First-principles data

Se_Si point defect near the SiO2/Si(001) interface, 3.7 Å into the Si from interface 1
functional: HISS
remark: one site in one model; the same calculation in HSE06 missed its lab check
defect level (+2/+1) above EV of silicon: 0.50 eV
defect level (+1/0) above EV of silicon: 1.30 eV

interstitial H near the interfaces of the ZrO2/SiO2 stack on Si(001), 2.1 Å into the amorphous SiO2 from interface 2, the first interface of SiO2 with ZrO2, bonded to 1 O at charge +1, bonded to 1 Zr at charge -1
functional: HSE
remark: one site in one model; this method missed its lab check
defect level (+1/-1) above EV of silicon: 0.35 eV
CTL (+1/-1) depth below the Si CBM: 0.78 eV
Et − Ev (+1/-1), a-SiO2: 3.98 eV
thermodynamic transition level (+1/-1), energy below the conduction band minimum of amorphous SiO2: 3.49 eV
Et − Ev (+1/-1), a-ZrO2: 3.44 eV
thermodynamic transition level (+1/-1), energy below the conduction band minimum of amorphous ZrO2: 1.62 eV

interstitial N near the interface of HfO2/SiO2 on Si(001) (model 2), 0.3 Å into the amorphous SiO2 from interface 3, the second interface of SiO2 with HfO2, bonded to 1 Hf + 1 O + 1 Si at charge 0, bonded to 1 O + 2 Si at charge -1
functional: TASK
remark: one site in one model; one charge is only metastable; its depth differs with its charge; the same calculation in HSE06 missed its lab check
defect level (0/-1) above EV of silicon: -0.62 eV

B_Si–H complex near the Si(001)/Si4O5N2 interface, 1.1 Å into the Si from interface 1
functional: HSE
remark: one site in one model; one charge is only metastable; this method missed its lab check
defect level (+2/0) above EV of silicon: -0.26 eV

silicon vacancy (V_Si) in the vicinity of the Si(001)-Al2O3 interface, 4.6 Å into the Si from interface 2, the lower (001) face of Si against Al2O3, at a site bonded to 4 Si
functional: HISS
remark: one site in one model; a metastable level in HSE06; a nearby site is lower; a lower state of another sort isn't counted; not converged with the cell's size; the same calculation in HSE06 missed its lab check
defect level (0/-2) above EV of silicon: 1.08 eV

O vacancy near the interface of Hf0.5Zr0.5O2/SiO2 on the Si(001) substrate, 2.2 Å into the amorphous SiO2 from interface 4, the lower (001) face of Si against SiO2, at a site bonded to 2 Si
functional: HSE
remark: one site in one model; one charge is only metastable; a nearby site is lower; a lower state of another sort isn't counted; this method missed its lab check
defect level (+2/+1) above EV of silicon: -0.69 eV
CTL (+2/+1) depth below the Si CBM: 1.81 eV
Et − Ev (+2/+1), a-Hf0.5Zr0.5O2: 2.60 eV
thermodynamic transition level (+2/+1), energy below the conduction band minimum of amorphous Hf0.5Zr0.5O2: 2.71 eV
Et − Ev (+2/+1), a-SiO2: 3.12 eV
thermodynamic transition level (+2/+1), energy below the conduction band minimum of amorphous SiO2: 4.35 eV

an N vacancy near the interface of Si2N2O on Si(001), 0.2 Å into the Si from interface 1
functional: HSE
remark: one site in one model; this method missed its lab check
defect level (0/-1) above EV of silicon: 0.76 eV

two-Si-backed N dangling-bond trap near the Si3N4-on-Si(001) interface, 0.6 Å into the Si from interface 1
functional: HSE
remark: one site in one model; one charge is only metastable; this method failed its lab check
defect level (+1/0) above EV of silicon: -0.25 eV

interstitial O near the interface of HfO2 on Si(001), 7.1 Å into the amorphous HfO2 from interface 2, the lower (001) face of Si against HfO2, bonded to 2 Hf + 1 O at charge 0, bonded to 3 Hf at charge -2
functional: HISS
remark: one site in one model; one charge is only metastable; includes a wider rearrangement of the stack; not converged with the cell's size; its depth differs with its charge; the same calculation in HSE06 missed its lab check
defect level (0/-2) above EV of silicon: -1.04 eV